Computed values

Within r2SCAN, In_Si near the Si₃N₄/Si(001) interface (3.9 Å from interface 1 on the Si side) (remark: one site in one model; shallow levels aren't counted) is found to have a stable charge with the Fermi level at the VBM of Si of 0.00 e and a stable charge with the Fermi level at the CBM of Si of -1 e. Ti replacing one Si atom near the interface of the Si₄O₅N₂/Si(001) stack after H addition (3.1 Å from interface 1 on the Si side) was studied in TASK (remark: one site in one model; shallow levels aren't counted), where its stable charge with the Fermi level at the VBM of Si equals 0.00 e and its stable charge with the Fermi level at the CBM of Si equals -1 e. a Si dangling bond (backed by three Si) with B in place of the Si near the interface of Al2O3 on Si(001) (0.9 Å into the Si from interface 1, the upper (001) face of Si against Al2O3) was studied in TASK (remark: one site in one model; shallow levels aren't counted), where its stable charge with the Fermi level at the VBM of Si equals 0.00 e and its stable charge with the Fermi level at the CBM of Si equals -1 e. Within HSE06, N_Si near the SiO₂/Si(001) interface (depth 1.5 Å in Si (interface 2), 2 O + 2 Si coordination) (remark: one site in one model; shallow levels aren't counted; a nearby site is lower; a lower state of another sort isn't counted; includes a wider rearrangement of the stack; its rebonding leaves an atom further out short of a bond) is found to have a stable charge with the Fermi level at the VBM of Si of 0.00 e and a stable charge with the Fermi level at the CBM of Si of -1 e. Within HSE06, interstitial H near the interfaces of the ZrO₂/SiO₂ stack on Si(001) (at 1.4 Å from interface 2 into a-SiO₂ (first a-SiO₂/ZrO₂ interface), q = +1: bonded to 1 O, q = -1: bonded to 3 Zr) (remark: one site in one model; shallow levels aren't counted; its depth differs with its charge) is found to have a stable charge with the Fermi level at the VBM of Si of 1 e and a stable charge with the Fermi level at the CBM of Si of -1 e. Within HISS, near-interface V_O in a HfO₂/SiO₂/Si(110) heterostructure (0.1 Å into the amorphous HfO2 from interface 2, the first interface of SiO2 with HfO2, at a site bonded to 2 Hf + 1 Si) (remark: one site in one model; shallow levels aren't counted; a nearby site is lower; a lower state of another sort isn't counted; a lower structure may be missing) is found to have a stable charge with the Fermi level at the VBM of Si of 2 e and a stable charge with the Fermi level at the CBM of Si of 0.00 e. N on Si's site with added H near the interface of HfO2 on Si(001) (2.1 Å into the Si from interface 1, the upper (001) face of Si against HfO2) was studied in HSE06 (remark: one site in one model; shallow levels aren't counted; includes a wider rearrangement of the stack; its depth differs with its charge), where its stable charge with the Fermi level at the VBM of Si equals 2 e and its stable charge with the Fermi level at the CBM of Si equals 0.00 e.